Calculated properties

* Bi2O2(SO4) (space group C2/c), neutral O monovacancy (V_O), site 8f at 0.01 0.25 0.4, O-rich: r²SCAN energy of formation 2.7 eV
* BiF5 (space group I4/m), neutral F vacancy, site 8h at 0.1 0.3 0, F-rich: r²SCAN+rVV10 energy of formation 1.9 eV
* Pd4S (space group P-421c), neutral S vacancy, S-rich: r²SCAN energy of formation 2.6 eV
* V2C (space group Pbcn), neutral C monovacancy (v_C), C-rich: r²SCAN energy of formation 2.8 eV
* ordered Hg0.5Zn0.5Te (space group I-42d), neutral Hg monovacancy (V_Hg), Hg-rich: r²SCAN+rVV10 energy of formation 1.4 eV
* Sc2(CN2)3 (space group R-3c), neutral C monovacancy (V_C), C-rich: r²SCAN energy of formation 3.3 eV
* B2 CdO, neutral Cd monovacancy (V_Cd), Cd-rich: r²SCAN (remark: Another defect let the crystal relax to a form that is 137 meV per atom lower, so the crystal is unstable at 0 K, and these numbers are for the undistorted form) energy of formation 1.9 eV
* Ba2Mg3AgGe4 (space group P-4m2), neutral Mg vacancy, site 2g at 0 0.5 0.63, Mg-rich: r²SCAN energy of formation 0.9 eV
* Ba4CaCu2O6(CO3) (space group Amm2), neutral Cu monovacancy (V_Cu), site 2b at 0.5 0 0.27, Cu-rich: r²SCAN (remark: Its Cu is formally divalent, but has no moment here. Opposed spins weren't tried, and may lie lower and have a far wider gap, so this state and its values may be false) energy of formation 2.0 eV
* In(TeO3)F (space group P21/c), neutral O monovacancy (V_O), site 4e at 0.27 0.57 0.36, O-rich: r²SCAN+rVV10 energy of formation 3.6 eV
* LaTaON2 (space group Fmmm), neutral N monovacancy (V_N), site 8g at 0.19 0 0, N-rich: r²SCAN (remark: Another defect let the crystal relax to a form that is 4 meV per atom lower, so the crystal is unstable at 0 K, and these numbers are for the undistorted form) energy of formation 2.2 eV
* LaNiSi2 (space group Cmcm), neutral Ni monovacancy (V_Ni), Ni-rich: r²SCAN energy of formation 2.0 eV
* Zn3BeS4 (space group I-42m), neutral S monovacancy (V_S), S-rich: r²SCAN energy of formation 3.8 eV
* N-Nb2O5, neutral O monovacancy (V_O), site 4i at 0.05 0 0.65, O-rich: r²SCAN energy of formation 3.1 eV
* Ag6AuSn2 (space group C2/c), neutral Au monovacancy (V_Au), Au-rich: r²SCAN energy of formation 0.7 eV
* GeSb4S7 (space group P21/m), neutral Ge vacancy, Ge-rich: r²SCAN+rVV10 energy of formation 1.8 eV
* Ca2BiO2(AsO4) (space group Cmc21), neutral O monovacancy (V_O), site 8b at 0.16 0.24 0.34, O-rich: r²SCAN energy of formation 3.0 eV
* TiGeSi (space group C2/c), neutral Si vacancy, Si-rich: r²SCAN (remark: ends as Ge on Si's site beside a vacancy of Ge) energy of formation 1.8 eV
* monoclinic Cr3Se4, neutral Cr monovacancy (V_Cr), site 2a at 0 0 0, Cr-rich: r²SCAN energy of formation 0.6 eV
* Sr2IrO4 (space group I41/acd), neutral O monovacancy (V_O), site 16f at 0.2 0.45 0.12, O-rich: r²SCAN energy of formation 3.2 eV
* La3Ni3Zn (space group Cmcm), neutral Zn monovacancy (V_Zn), Zn-rich: r²SCAN (remark: ends as Ni on Zn's site beside a vacancy of Ni) energy of formation 1.3 eV
* TaPNCl7 (space group P21/c), neutral P monovacancy (V_P), P-rich: r²SCAN+rVV10 energy of formation 5.8 eV
* AlV3O9 (space group C2/c), neutral vanadium monovacancy (v_V), site 4e at 0 0.49 0.25, V-rich: r²SCAN energy of formation 11.7 eV
* ordered Hf0.875Ti0.125O2 (space group P1), neutral O monovacancy (V_O), site 1a at 0.59 0.86 0.24, O-rich: r²SCAN energy of formation 5.9 eV